DFT results

formula & symmetry & system & functional & remark & result \\
\hline
Ni4PdCo & P3m1 & (11-20)-oriented surface, 6.3 Å film & r2SCAN meta-GGA & - & vacuum work function 4.49 eV \\
Bi2Sr2O2Se3 & C2/m & - & DSH & - & computed widest gap in the density of states around E_F 1.900 eV; computed HOMO-LUMO energy gap ΔE_HL 1.900 eV \\
Co2NiO4 & I41/amd & Au-for-Ni substitution, 1 in 4 & DFT (PBEsol) & - & energy of substitution 2.64 eV \\
Ni2ScGe3 & I4/mmm & (001)-oriented surface, 11.9 Å film & DFT-LDA & - & vacuum work function 5.01 eV \\
Ga2Cu3Sc & P63/mmc & (10-10)-oriented surface, 10.7 Å film & r2SCAN meta-GGA & - & surface energy 1.54 J m-2 \\
GaMnCu2Se4 & I-42m & Si-for-Ga substitution, 1 in 4 & r2SCAN meta-GGA & doubtful: it includes the strain energy of another functional's geometry & energy of substitution 0.45 eV \\
Sn2Ca6O & P-3m1 & neutral Sn-on-Ca antisite defect, 27-atom cell, from the pure elements & HSE06 hybrid DFT & doubtful: it includes the strain energy of another functional's geometry & ΔE_f 0.64 eV \\
AlZnFe2 & I4/mmm & Hg-for-Zn substitution, 1 in 9 & MS1 & doubtful: it includes the strain energy of another functional's geometry & energy of substitution 0.92 eV \\